First-principles data

At the r2SCAN level, Na₄GaAlTa₂O₁₀ (Cc, no. 9) shows a shear modulus of elasticity of 61 GPa and an E of 157 GPa. At the r2SCAN level, BaWO₃F₂ (Pbcm, no. 57) shows a shear modulus of elasticity of 19 GPa and an E of 49 GPa. According to r2SCAN, Na₂Mg₂N (R3̄m, no. 166) has a shear modulus of elasticity of 14 GPa and an E of 37 GPa. According to r2SCAN+rVV10, Pb₇Bi₄Te₁₃ (P1̄, no. 2) has a shear modulus of elasticity of 21 GPa and an E of 52 GPa. According to r2SCAN, Ni₂FeO₄ (Cmmm, no. 65) has a shear modulus of elasticity of 75 GPa and an E of 193 GPa. At the r2SCAN level, ordered Ge₀.₁₂₅Si₀.₈₇₅O₂ (P3₁21, no. 152) shows a shear modulus of elasticity of 41 GPa and an E of 92 GPa. At the r2SCAN level, iridium diphosphide (P2₁/c, no. 14) shows a shear modulus of elasticity of 144 GPa and an E of 351 GPa. According to r2SCAN+rVV10, PtSnS4 (P-3m1) has a shear modulus of elasticity of 27 GPa and an E of 67 GPa. At the r2SCAN+rVV10 level, Rb₃TlRe₄Te₁₀ (R3, no. 146) shows a shear modulus of elasticity of 10 GPa and an E of 25 GPa. According to PBEsol, ScFeCo4Ga2 (I41/amd) has a shear modulus of elasticity of 74 GPa and an E of 196 GPa. At the r2SCAN+U level, K₇Ba₅Cu₇O₁₂ (Amm2, no. 38) shows a shear modulus of elasticity of 23 GPa and an E of 59 GPa. At the r2SCAN+U level, nickel(II) bromate (P2₁, no. 4) shows a shear modulus of elasticity of 20 GPa and an E of 49 GPa. According to r2SCAN+rVV10, RbTlGa₂Te₃ (P2/m, no. 10) has a shear modulus of elasticity of 13 GPa and an E of 33 GPa. According to r2SCAN, NaCuSi (Pnma) has a shear modulus of elasticity of 43 GPa and an E of 107 GPa. At the r2SCAN level, ordered Cd₀.₅Zn₀.₅I₂ (P4̄3n, no. 218) shows a shear modulus of elasticity of 3 GPa and an E of 7 GPa. At the r2SCAN level, Sc2Be4C5 (C2/m) shows a shear modulus of elasticity of 122 GPa and an E of 283 GPa. At the r2SCAN level, HgCd₂ZnSb₄ (Pc, no. 7) shows a shear modulus of elasticity of 23 GPa and an E of 58 GPa. At the r2SCAN level, Y₄SbTe₃ (Pm3̄m, no. 221) shows a shear modulus of elasticity of 32 GPa and an E of 83 GPa. At the r2SCAN level, MoRe₂B₆ (R3̄m, no. 166) shows a shear modulus of elasticity of 272 GPa and an E of 643 GPa. According to r2SCAN, ScW2B6 (R-3m) has a shear modulus of elasticity of 194 GPa and an E of 474 GPa. According to r2SCAN, ordered Sr₀.₇₅Ca₀.₂₅O (Pm3̄m, no. 221) has a shear modulus of elasticity of 64 GPa and an E of 157 GPa. At the r2SCAN+rVV10 level, NaSbTeO6 (P312) shows a shear modulus of elasticity of 39 GPa and an E of 100 GPa. According to r2SCAN, Te₂SO₇ (Pmn2₁, no. 31) has a shear modulus of elasticity of 19 GPa and an E of 48 GPa. According to r2SCAN, Os₃IrB₄ (P6̄m2, no. 187) has a shear modulus of elasticity of 194 GPa and an E of 493 GPa. At the r2SCAN level, TaNbMn₂Co₄ (P4/mmm, no. 123) shows a shear modulus of elasticity of 98 GPa and an E of 251 GPa. According to r2SCAN, CsCaWReO₈ (P3m1, no. 156) has a shear modulus of elasticity of 10 GPa and an E of 27 GPa. At the r2SCAN level, Lu₂ZrN₃ (P3̄m1, no. 164) shows a shear modulus of elasticity of 166 GPa and an E of 396 GPa. According to r2SCAN, BeGeS₂Cl₂ (I4̄2d, no. 122) has a shear modulus of elasticity of 9 GPa and an E of 21 GPa. According to r2SCAN+D4, Ga₄O₃(AsO₄)₂ (P1, no. 1) has a shear modulus of elasticity of 28 GPa and an E of 65 GPa. At the r2SCAN level, BaMn₂Ge₂ (I4/mmm, no. 139) shows a shear modulus of elasticity of 46 GPa and an E of 109 GPa. According to r2SCAN, La2NiIr3 (R-3m) has a shear modulus of elasticity of 55 GPa and an E of 149 GPa. At the r2SCAN level, parawollastonite (CaSiO3) (P21/c) shows a shear modulus of elasticity of 51 GPa and an E of 131 GPa.